DFT results

With r2SCAN+D3(BJ)-ATM, we obtain for InSbTe₃ in C2/m, monoclinic a DOS within ~0.2 eV of EF of 0.294 states/eV per atom.
With r2SCAN+rVV10, we obtain for ReMoS₂Se₂ in P3m1, trigonal a DOS within ~0.2 eV of EF of 0.473 states/eV per atom.
Calculations on TaWSi₄ in C2/m, monoclinic (under biaxial strain of +2.4% in the (010) plane) with DFT (PBE) yield a DOS within ~0.2 eV of EF of 0.272 states/eV per atom, an energy difference ΔE with respect to the unstrained lattice of 18.04 meV per atom and an average in-plane stress (tensile positive) of 8.063 GPa.
With DFT-LDA, we obtain for TiTe2 in P63/mmc (on the lattice of MoTe2) a DOS within ~0.2 eV of EF of 0.714 states/eV per atom.
Calculations on LaPt₃B in P6/mmm, hexagonal (under biaxial strain of +1.6% in the (0001) plane) with r2SCAN+rVV10 yield a DOS within ~0.2 eV of EF of 0.413 states/eV per atom.
With MS2, we obtain for FeCo₂Pd in P4/mmm, tetragonal a DOS within ~0.2 eV of EF of 0.633 states/eV per atom, a Fermi velocity averaged over the Fermi surface of 4.635 10⁵ m/s, a spin polarisation of the electronic states near the Fermi level of -52.98 % and a maximum local spin moment of 2.946 μ_B.
With DFT (PBEsol), we obtain for Cr2AlNbTe6 in R3 a DOS within ~0.2 eV of EF of 0.451 states/eV per atom, a spin polarisation of the electronic states near the Fermi level of -20.48 % and a maximum local spin moment of 2.490 μ_B.
Calculations on PtNi₃Ge₂Si₂ in Pm, monoclinic (+3.6% (100) biaxial strain, out-of-plane dimension fixed) with AM05 yield a DOS within ~0.2 eV of EF of 0.353 states/eV per atom, an energy difference ΔE with respect to the unstrained lattice of 35.53 meV per atom and an average in-plane stress (tensile positive) of 10.66 GPa.